DFT results

| compound | space group | system | method | remark | result |
|---|---|---|---|---|---|
| WCrAgS4 | P2/m, No. 10 | - | DFT-PBEsol | - | DOS near EF (about ±0.2 eV) 0.339 states/eV per atom; degree of spin polarisation around EF -24.55 %; maximum local spin moment 2.077 Bohr magnetons |
| TlLi3Te3 | Pm-3m, No. 221 | - | DFT-PBE | - | DOS near EF (about ±0.2 eV) 0.434 states/eV per atom; G_Hill 9.74 GPa; isotropic Young's modulus in the Voigt–Reuss–Hill (VRH) scheme 26.04 GPa; single-crystal elastic constant C11 51.83 GPa; single-crystal elastic constant C12 13.97 GPa; single-crystal elastic constant C44 6.03 GPa |
| ordered Ge2.5Si0.5C | R3m, No. 160 | - | DFT-PBE | - | DOS near EF (about ±0.2 eV) 0.077 states/eV per atom |
| ReMo2 | Fmmm, No. 69 | +1% (001) biaxial strain | DFT-PBE | - | DOS near EF (about ±0.2 eV) 0.887 states/eV per atom; average Fermi velocity 6.472 10⁵ m/s |
| In2NAs | R3m, No. 160 | -3% (0001) biaxial strain | DFT-r2SCAN | - | DOS near EF (about ±0.2 eV) 0.168 states/eV per atom; strain energy per atom 17.80 meV per atom; ⟨σ∥⟩ (tension positive) -4.709 GPa |
| Au5Cu3 | I4/mmm, No. 139 | ε = -2.4% along [110], all other strain components zero | DFT-PBEsol | - | DOS near EF (about ±0.2 eV) 0.276 states/eV per atom; strain energy per atom 6.108 meV per atom; uniaxial stress σ (positive in tension) -5.284 GPa |
| SnInCu | Cm, No. 8 | - | DFT (LDA) | doubtful | DOS near EF (about ±0.2 eV) 0.323 states/eV per atom |
| L12 Fe3Pd | Pm-3m | at 3 GPa, started as Pm-3m | DFT-PBE | - | DOS near EF (about ±0.2 eV) 1.097 states/eV per atom; average Fermi velocity 2.850 10⁵ m/s; degree of spin polarisation around EF -75.29 %; maximum local spin moment 2.699 Bohr magnetons |
| Ag | R-3m | +3% uniaxial strain along [1-100], other dimensions held | DFT-PBEsol | - | DOS near EF (about ±0.2 eV) 0.279 states/eV per atom; average Fermi velocity 13.15 10⁵ m/s; uniaxial stress σ (positive in tension) 4.523 GPa |
| CdSe | Fm-3m, No. 225 | +3.6% uniaxial deformation along [111] | LDA (VWN) | doubtful | DOS near EF (about ±0.2 eV) 0.242 states/eV per atom |
| Ir5Ru3 | Amm2, No. 38 | - | DFT-r2SCAN | doubtful: the k-mesh, or the interpolation on it, may be too coarse | DOS near EF (about ±0.2 eV) 0.943 states/eV per atom |
| In4BaGe3 | P4/mmm, No. 123 | cell parameters taken from BaIn4Si3 | DFT (LDA) | - | DOS near EF (about ±0.2 eV) 0.536 states/eV per atom |
| NiAuMg2 | P4/mmm | +1% biaxial strain in the (110) plane | optB86b-vdW | - | DOS near EF (about ±0.2 eV) 0.466 states/eV per atom; average Fermi velocity 6.755 10⁵ m/s |
| NbTa2TiN4 | R3m, No. 160 | - | DFT (LDA) | - | DOS near EF (about ±0.2 eV) 0.435 states/eV per atom |
| TaZrSi4 | F222, No. 22 | +1% uniaxial deformation along [001] | DFT-PBEsol | - | DOS near EF (about ±0.2 eV) 0.226 states/eV per atom; strain energy per atom 1.689 meV per atom; uniaxial stress σ (positive in tension) 3.661 GPa |
| GeSb2Se4 | R-3m, No. 166 | +1.5% (0001) biaxial strain | DFT-PBE | - | DOS near EF (about ±0.2 eV) 0.308 states/eV per atom |